Computed values

When the F-43m phase of InAs with Sn-for-As substitution at 6.25% of the As positions (doping level 1.1×10²¹ cm⁻³) (regular array of uncharged dopant atoms, r2SCAN+rVV10-optimized cell of the undoped host, spin-orbit effects omitted) is calculated with LAK on r2SCAN geometries (remark: not checked against measurements), the average energy of the Sn p-derived valence-band level, referenced to the valence band maximum is -0.63 eV, the bottom of the Sn p level in the valence band (above the valence band edge) is -0.77 eV, the upper edge of the Sn p band in the valence band, relative to the VBM is -0.53 eV, the electron occupancy of the resonant Sn p level in the valence band is 100 % and the share on Sn of the Sn p level in the valence band is 29 %.